Calculated properties

At the LAK ΔSCF on r2SCAN geometries level, an O atom (neighbours Zn at 1.98 Å (which has 4 O), Zn at 2.01 Å (3 O), In at 2.14 Å (6 O), In at 2.15 Å (6 O); 2.64 Å from the defect) at an O vacancy holding one H (charge -1; as H on metal; the missing O was bonded to 4 Zn; nearest metals Zn at 1.7 Å, Zn at 1.7 Å, Zn at 1.9 Å, Zn at 2.3 Å and Zn at 3.2 Å) in amorphous In-Zn oxide (In:Zn = 1:2) (remark: not checked against measurements; a learned potential made the glass; it may ionize in a larger cell; metals trap two of the electrons, and in HSE06 such forms are almost never as stable as charge +1; without the cell's charged background, about 0.2 eV higher per unit of positive charge) shows a core-level O 1s binding-energy shift (relative to its element's mean in the defect-free film) of -0.10 eV.
According to LAK ΔSCF on r2SCAN geometries, an O atom (neighbours Ga at 1.80 Å (which has 4 O), In at 2.18 Å (6 O), In at 2.19 Å (6 O)) in amorphous indium gallium zinc oxide with an atomic ratio of In:Ga:Zn = 5:1:3 (defect-free, quenched sample 6) (remark: not checked against measurements; a learned potential made the glass) has a core-level O 1s binding-energy shift (relative to its element's mean in the defect-free film) of 0.28 eV.
According to r2SCAN ΔSCF, an O atom (of a hydroxyl; neighbours Ga at 1.92 Å (which has 5 O), Ga at 1.96 Å (3 O); H at 0.976 Å; 0.98 Å from the defect) at interstitial H (charge -1; as a hydroxyl; nearest metals Ga at 2.4 Å, Ga at 2.5 Å, Ga at 2.7 Å, Ga at 2.9 Å and Ga at 3.2 Å) in Ga$_2$O$_3$ in the amorphous phase (remark: a learned potential made the glass; metals trap two of the electrons; includes a lasting rearrangement of the glass; without the cell's charged background, about 0.2 eV higher per unit of positive charge) has a core-level O 1s binding-energy shift (relative to its element's mean in the defect-free film) of 1.05 eV.
According to LAK ΔSCF on r2SCAN geometries, an O atom (neighbours Ga at 1.83 Å (which has 4 O), Ga at 1.84 Å (4 O), Ga at 1.95 Å (5 O)) in indium gallium oxide (amorphous, 1 In per 5 Ga) (defect-free, quenched sample 7) (remark: not checked against measurements; a learned potential made the glass) has a core-level O 1s binding-energy shift (relative to its element's mean in the defect-free film) of 0.49 eV.
According to PBEsol ΔSCF on r2SCAN geometries, an O–Ti defect pair (OC–TiSi) in 4H-silicon carbide (P6$_3$mc) (4H polytype, charge +2, on the C site with 4 Si at 1.88 to 1.90 Å and the Si site with 4 C at 1.88 to 1.89 Å, atom: O with 3 Si at 1.95 to 1.97 Å and 1 Ti at 2.05 Å, part of the defect) (remark: such values missed their lab check) has a core-level O 1s binding-energy shift (relative to O on C's site at charge +2) of 0.01 eV.
At the HSE06 ΔSCF on r2SCAN geometries level, an O atom (neighbours Ga at 1.87 Å (which has 4 O), Ga at 1.89 Å (4 O), Ga at 2.04 Å (5 O); 3.32 Å from the defect) at an O vacancy with one H 2.5 Å away (charge -1; as H on metal; the missing O was bonded to 2 Ga and 2 Zn; the metals nearest to the vacant site are Zn at 1.6 Å, Ga at 2.1 Å, Ga at 2.2 Å, Zn at 2.4 Å and Ga at 3.6 Å) in gallium zinc oxide (amorphous, 2 Ga per 1 Zn) (remark: not checked against measurements; a learned potential made the glass; metals trap two of the electrons; without the cell's charged background, about 0.2 eV higher per unit of positive charge) shows a core-level O 1s binding-energy shift (relative to its element's mean in the defect-free film) of 0.07 eV.
According to HSE06 ΔSCF on HSE06+D3(BJ) geometries, an O atom (bonded to 3 Hf at 1.97 to 2.23 Å; 3.8 Å from the defect's centre; 4.2 Å into the amorphous HfO2 from the interface) at an O vacancy with added F (charge +1; 1.0 Å into the amorphous HfO2 from the interface) in a stack of single-layer MoS$_2$ with an amorphous HfO$_2$ overlayer (remark: atoms' shifts narrowly missed their lab check; one small model of the interface) has a core-level O 1s binding-energy shift (relative to the same atom without the defect) of 0.46 eV.
According to r2SCAN ΔSCF on HSE06 geometries, an O atom (bonded to 3 Hf at 2.08 to 2.12 Å; 3.1 Å from the defect's centre; 2.4 Å into the amorphous HfO2 from the interface) at a Si dangling bond (backed by three Si) with added F (charge 0; 0.1 Å into the amorphous HfO2 from the interface) in a stack of HfO2 on Si(001) (remark: atoms' shifts narrowly missed their lab check; one small model of the interface) has a core-level O 1s binding-energy shift (relative to the same atom without the defect) of -0.02 eV.
According to LAK ΔSCF on r2SCAN geometries, an O atom (neighbours In at 2.04 Å (which has 5 O), In at 2.10 Å (5 O), In at 2.20 Å (5 O); 2.56 Å from the defect) at an O vacancy holding one H (charge +1; as H on metal; the missing O was bonded to 3 In and 1 Zn; nearest metals In at 2.3 Å, In at 2.4 Å, In at 2.4 Å, Zn at 2.7 Å and In at 2.9 Å) in amorphous In-Zn oxide (In:Zn = 2:1) (remark: not checked against measurements; a learned potential made the glass; the structure isn't a minimum in HSE06; includes a lasting rearrangement of the glass; without the cell's charged background, about 0.2 eV higher per unit of positive charge) has a core-level O 1s binding-energy shift (relative to its element's mean in the defect-free film) of -0.32 eV.
At the r2SCAN ΔSCF level, an O atom (neighbours Ga at 1.87 Å (which has 4 O), Zn at 1.90 Å (4 O), Zn at 2.03 Å (4 O); 3.64 Å from the defect) at an O vacancy (charge 0; the missing O was bonded to 1 Ga and 2 Zn; nearest metals Zn at 1.3 Å, Ga at 1.6 Å, Zn at 2.2 Å, Zn at 3.4 Å and Ga at 3.4 Å) in gallium zinc oxide (amorphous, 1 Ga per 2 Zn) (remark: not checked against measurements; a learned potential made the glass) shows a core-level O 1s binding-energy shift (relative to its element's mean in the defect-free film) of -0.69 eV.
At the r2SCAN ΔSCF level, an O atom (of a hydroxyl; neighbours Zn at 2.01 Å (which has 4 O), In at 2.24 Å (4 O); H at 0.977 Å; 0.98 Å from the defect) at interstitial H (charge -1; as a hydroxyl; nearest metals Zn at 2.5 Å, In at 2.7 Å, Zn at 2.7 Å, Zn at 2.8 Å and In at 3.1 Å) in amorphous indium gallium zinc oxide with an atomic ratio of In:Ga:Zn = 2:1:3 (remark: a learned potential made the glass; metals trap two of the electrons, and in HSE06 such forms are almost never as stable as charge +1; includes a lasting rearrangement of the glass; without the cell's charged background, about 0.2 eV higher per unit of positive charge) shows a core-level O 1s binding-energy shift (relative to its element's mean in the defect-free film) of 0.66 eV.
According to r2SCAN ΔSCF on r2SCAN+rVV10 geometries, an O atom (in H3O2Si; bonded to H and O; accepting an H bond from O, donating an H bond to O) of the adsorbed product of the step O-SiH3* + H2O2 → O-SiH2(OOH)* + H2 (earlier: SiH3(NiPr2) binds at O-H and loses NiPr2 as HNiPr2) on α-cristobalite SiO$_2$(101) surface with 4.9 single silanol groups per nm² (coverage 0.61 per nm²) (remark: not checked against measurements; the product may have lower forms; less sure, as electrons probably drifted into a level that the hole pulls down) has a core-level O 1s binding-energy shift (relative to O bonded to H and O in gaseous H2O2) of -1.35 eV and a final-state (screening) part of the O 1s shift (relative to O bonded to H and O in gaseous H2O2) of -1.78 eV.
According to PBEsol ΔSCF on HSE06 geometries, an O atom (bonded to 2 Si at 1.62 to 1.66 Å with an angle of 136°; 3.6 Å from the defect's centre; 0.5 Å into the amorphous SiO2 from the interface) at a Si dangling bond (backed by three Si, a centre of the Pb family) (charge 0; spin moment 1 μB; 1.1 Å into the Si from the interface) in a stack of SiO$_2$/Si(111) (remark: atoms' shifts narrowly missed their lab check; one small model of the interface; the mean of any spin-split line) has a core-level O 1s binding-energy shift (relative to the mean line inside the amorphous SiO2 without the defect) of -1.11 eV.
According to HSE06 ΔSCF on r2SCAN geometries, an O atom (neighbours Zn at 1.95 Å (which has 4 O), In at 2.12 Å (4 O), In at 2.15 Å (4 O), Zn at 2.26 Å (4 O); 2.56 Å from the defect) at an O vacancy (charge 0; the missing O was bonded to 1 In, 1 Ga and 2 Zn; nearest metals Ga at 1.6 Å, Zn at 1.7 Å, In at 2.1 Å, Zn at 2.6 Å and Ga at 3.3 Å) in amorphous indium gallium zinc oxide with an atomic ratio of In:Ga:Zn = 1:1:4 (remark: not checked against measurements; a learned potential made the glass) has a core-level O 1s binding-energy shift (relative to its element's mean in the defect-free film) of 0.73 eV.
At the r2SCAN ΔSCF level, an O atom (neighbours Ga at 1.89 Å (which has 4 O), Ga at 1.91 Å (4 O), Ga at 1.92 Å (4 O); 1.83 Å from the defect) at an O vacancy holding one H (charge +1; as H on metal; the missing O was bonded to 1 In and 3 Ga; nearest metals Ga at 1.9 Å, Ga at 1.9 Å, Ga at 2.2 Å, In at 2.3 Å and Ga at 3.4 Å) in indium gallium oxide (amorphous, 1 In per 2 Ga) (remark: not checked against measurements; a learned potential made the glass; without the cell's charged background, about 0.2 eV higher per unit of positive charge) shows a core-level O 1s binding-energy shift (relative to its element's mean in the defect-free film) of 1.06 eV.
According to r2SCAN ΔSCF on r2SCAN+rVV10 geometries, an O atom (in C4H11O3P; bonded to H and P; donating an H bond to Cl; one of 2 alike) of reacted BuPO3H2 (bonded to the surface, from which Cl came loose) on Si(100)-(2×1), with one Cl on each dimer atom (coverage 0.42 per nm²) (remark: not checked against measurements; other products may be lower) has a core-level O 1s binding-energy shift (relative to O bonded to H and P in gaseous BuPO3H2) of -0.48 eV, an initial-state part of the O 1s shift (relative to O bonded to H and P in gaseous BuPO3H2) of 1.40 eV and a final-state (screening) part of the O 1s shift (relative to O bonded to H and P in gaseous BuPO3H2) of -1.88 eV.
According to r2SCAN ΔSCF, an O atom (neighbours Zn at 1.98 Å (which has 4 O), Zn at 2.00 Å (4 O), In at 2.15 Å (5 O), In at 2.25 Å (6 O); 2.56 Å from the defect) at an O vacancy (charge 0; the missing O was bonded to 1 In and 2 Zn; nearest metals Zn at 1.6 Å, Zn at 1.6 Å, In at 2.1 Å, Zn at 2.8 Å and In at 3.0 Å) in amorphous In-Ga-Zn oxide (In:Ga:Zn = 1:1:2) (remark: not checked against measurements; a learned potential made the glass) has a core-level O 1s binding-energy shift (relative to its element's mean in the defect-free film) of -0.62 eV.
At the HSE06 ΔSCF level, an O atom (bonded to 1 H at 1.03 Å, 1 Si at 1.63 Å and 1 Hf at 2.17 Å; bonded to the added H; 0.8 Å into the amorphous SiO2 from the interface) at interstitial H (charge +1; 0.6 Å into the amorphous SiO2 from the interface) in a stack of m-phase HfO$_2$(001) on an amorphous SiO$_2$ layer (remark: atoms' shifts narrowly missed their lab check; one small model of the interface) shows a core-level O 1s binding-energy shift (relative to the same atom without the defect) of 2.68 eV.
According to PBEsol ΔSCF on r2SCAN+rVV10 geometries, an O atom (bonded to C, and to Si of the surface; O-C 1.33 Å, O-surface Si 1.71 Å; one of 2 alike) of intact adsorbed dicobalt hexacarbonyl tert-butylacetylene on pristine β-Si$_3$N$_4$(0001) (coverage 0.67 per nm²) (remark: not checked against measurements; the surface is metastable, as it has a lower form; partly dissociated, with a bond stretched by over 18%; at best metastable, as a reacted form is lower; a bond of the surface opens; less sure, as electrons probably drifted into a level that the hole pulls down) has a core-level O 1s binding-energy shift (relative to O bonded to C in gaseous CCTBA) of -1.84 eV.
According to LAK ΔSCF on r2SCAN geometries, an O atom (neighbours In at 2.12 Å (which has 5 O), In at 2.22 Å (6 O), In at 2.26 Å (6 O), In at 2.26 Å (6 O); 2.33 Å from the defect) at an O vacancy (charge +2; the missing O was bonded to 2 In and 1 Ga; nearest metals Ga at 2.3 Å, In at 2.5 Å, In at 2.5 Å, Ga at 2.6 Å and In at 2.9 Å) in amorphous In-Ga oxide (In:Ga = 3:1) (remark: not checked against measurements; a learned potential made the glass; without the cell's charged background, about 0.2 eV higher per unit of positive charge) has a core-level O 1s binding-energy shift (relative to its element's mean in the defect-free film) of 0.59 eV.
According to PBEsol ΔSCF on r2SCAN geometries, Al on Y's site next to Hf on Y's site in cubic Y2O3 (Ia-3) (charge +1, on the Y site with 6 O at 2.25 to 2.33 Å and the Y site with 6 O at 2.28 Å, atom: O with 1 Hf at 2.05 Å and 2 Y at 2.21 to 2.26 Å, 2.0 Å from the defect) (remark: such values missed their lab check) has a core-level O 1s binding-energy shift (relative to the perfect crystal) of 0.06 eV.
According to r2SCAN ΔSCF on HSE06 geometries, an O atom (bonded to 3 Al at 1.78 to 1.83 Å; 2.5 Å from the defect's centre; 0.6 Å into the amorphous Al2O3 from the interface) at interstitial H (charge -1; 1.4 Å into the amorphous SiO2 from the interface) in a stack of amorphous Al2O3 on amorphous SiO2 (remark: atoms' shifts narrowly missed their lab check; one small model of the interface) has a core-level O 1s binding-energy shift (relative to the same atom without the defect) of -0.92 eV.
According to PBEsol ΔSCF on r2SCAN geometries, an O atom (bonded to 1 Ti at 1.98 Å and 2 Hf at 2.12 Å; 2.4 Å from the defect's centre; 1.9 Å into the monoclinic HfO2(010) from the electrode's outer plane) at an O vacancy (4.1 Å into the monoclinic HfO2(010) from the electrode's outer plane) in a stack of monoclinic HfO$_2$(010) sandwiched between TiN(001) electrodes with an excess of 7.5 O atoms/nm² (remark: atoms' shifts narrowly missed their lab check; one small model of the interface; includes a wider rearrangement of the stack; atoms move off their sites; the defect has rebonded away from its first site; a lower structure may be missing) has a core-level O 1s binding-energy shift (relative to the same atom without the defect) of 0.56 eV, an initial-state part of the O 1s shift (relative to the same atom without the defect) of 0.32 eV and a final-state (screening) part of the O 1s shift (relative to the same atom without the defect) of 0.24 eV.
According to LAK ΔSCF on r2SCAN geometries, an O atom (neighbours Ga at 1.88 Å (which has 4 O), Zn at 1.97 Å (4 O), In at 2.05 Å (5 O); 2.72 Å from the defect) at an O vacancy (charge 0; the missing O was bonded to 1 In and 2 Ga; nearest metals Ga at 1.5 Å, In at 1.9 Å, Ga at 2.2 Å, Ga at 3.4 Å and Ga at 3.5 Å) in amorphous indium gallium zinc oxide with an atomic ratio of In:Ga:Zn = 3:2:1 (remark: not checked against measurements; a learned potential made the glass) has a core-level O 1s binding-energy shift (relative to its element's mean in the defect-free film) of 0.02 eV.
At the r2SCAN ΔSCF on r2SCAN+rVV10 geometries level, an O atom (bonded to C; accepting 2 H bonds from O) of intact adsorbed hexafluoroacetylacetone (enol) on hydroxylated monoclinic HfO2(-111), with 2.3 terminal OH, 2.3 bridging OH and 2.3 H2O per nm² (coverage 0.76 per nm²) (remark: not checked against measurements; at best metastable, as a reacted form is lower; a bond of the surface opens) shows a core-level O 1s binding-energy shift (relative to O bonded to C in gaseous Hhfac) of -2.53 eV, an initial-state part of the O 1s shift (relative to O bonded to C in gaseous Hhfac) of -1.39 eV and a final-state (screening) part of the O 1s shift (relative to O bonded to C in gaseous Hhfac) of -1.14 eV.
At the PBEsol ΔSCF on HSE06 geometries level, an O atom (bonded to 1 Si at 1.62 Å and 1 Al at 1.69 Å with an angle of 133°; bonded to the added Al; 0.1 Å into the amorphous SiO2 from the Si0.75Ge0.25/SiO2 interface at the channel's lower face) at a Si dangling bond (backed by two Ge and one O) with Al in place of the Si (charge 0; 0.7 Å into the Si0.75Ge0.25 from the Si0.75Ge0.25/SiO2 interface at the channel's lower face) in a stack of HfO$_2$/SiO$_2$ on Si$_{0.75}$Ge$_{0.25}$(001) pseudomorphically strained to Si (remark: atoms' shifts narrowly missed their lab check; one small model of the interface; the alloy is an ordered stand-in) shows a core-level O 1s binding-energy shift (relative to the mean line inside the amorphous SiO2 on the channel's upper face without the defect) of -1.73 eV, an initial-state part of the O 1s shift (relative to the mean line inside the amorphous SiO2 on the channel's upper face without the defect) of -0.64 eV and a final-state (screening) part of the O 1s shift (relative to the mean line inside the amorphous SiO2 on the channel's upper face without the defect) of -1.09 eV.
According to LAK ΔSCF on r2SCAN geometries, an O atom (bonded to 1 Hf at 2.06 Å, 2 Zr at 2.20 to 2.21 Å and 1 La at 2.59 Å; bonded to the added La; 3.7 Å into the orthorhombic Hf0.5Zr0.5O2 from the electrode's outer plane that the polarization points towards) at La on Hf's site (2.4 Å into the orthorhombic Hf0.5Zr0.5O2 from the electrode's outer plane that the polarization points towards) in a stack of orthorhombic Hf0.5Zr0.5O2 between W(001) electrodes (remark: atoms' shifts narrowly missed their lab check; one small model of the interface; the shift's zero is unsure by a few tenths of an eV) has a core-level O 1s binding-energy shift (relative to the mean line 3 to 5.5 Å from the metal in the orthorhombic Hf0.5Zr0.5O2 without the defect) of -0.13 eV.
According to HSE06 ΔSCF on r2SCAN geometries, an O atom (neighbours Zn at 1.96 Å (which has 4 O), Zn at 2.01 Å (4 O), Zn at 2.12 Å (5 O), In at 2.13 Å (5 O)) in indium zinc oxide (amorphous, 1 In per 3 Zn) (defect-free, quenched sample 7) (remark: not checked against measurements; a learned potential made the glass) has a core-level O 1s binding-energy shift (relative to its element's mean in the defect-free film) of 0.48 eV.
According to r2SCAN ΔSCF, an O atom (of a hydroxyl; neighbours In at 2.24 Å (which has 3 O), In at 2.29 Å (5 O), In at 2.33 Å (7 O); H at 0.994 Å; 0.99 Å from the defect) at interstitial H (charge -1; as a hydroxyl; nearest metals In at 2.6 Å, In at 2.6 Å, In at 2.6 Å, Ga at 2.8 Å and In at 2.9 Å) in indium gallium oxide (amorphous, 2 In per 1 Ga) (remark: a learned potential made the glass; it may ionize in a larger cell; metals trap two of the electrons, and in HSE06 such forms are almost never as stable as charge +1; without the cell's charged background, about 0.2 eV higher per unit of positive charge) has a core-level O 1s binding-energy shift (relative to its element's mean in the defect-free film) of 0.60 eV.
According to HSE06 ΔSCF, an O atom (bonded to 1 H at 0.98 Å and 2 Si at 1.73 to 1.86 Å; bonded to the added H; 0.8 Å into the amorphous SiO2 from the Si/SiO2 interface at the channel's lower face) at interstitial H (charge +1; 1.5 Å into the amorphous SiO2 from the Si/SiO2 interface at the channel's lower face) in a stack of HfO$_2$ on Si(110) with an interfacial SiO$_2$ layer (remark: atoms' shifts narrowly missed their lab check; one small model of the interface) has a core-level O 1s binding-energy shift (relative to the same atom without the defect) of 3.23 eV.
According to r2SCAN ΔSCF, an O–Si defect pair (OP–SiIn) in indium phosphide (charge 0, atom: O with 1 Si at 1.62 Å and 1 In at 2.25 Å, part of the defect) (remark: such values missed their lab check; one k-point can split like atoms by about 0.3 eV) has a core-level O 1s binding-energy shift (relative to O on P's site at charge +1) of -0.50 eV, an initial-state part of the O 1s shift (relative to O on P's site at charge +1) of -1.37 eV and a final-state (screening) part of the O 1s shift (relative to O on P's site at charge +1) of 0.87 eV.
At the HSE06 ΔSCF level, an O atom (bonded to 4 Al at 1.78 to 2.16 Å; 4.9 Å from the defect's centre; 3.3 Å into the amorphous Al2O3 from the interface) at interstitial H (charge +1; 1.8 Å into the amorphous Al2O3 from the interface) in a stack of a-ZrO$_2$-coated a-Al$_2$O$_3$ (remark: atoms' shifts narrowly missed their lab check; one small model of the interface) shows a core-level O 1s binding-energy shift (relative to the same atom without the defect) of 0.17 eV.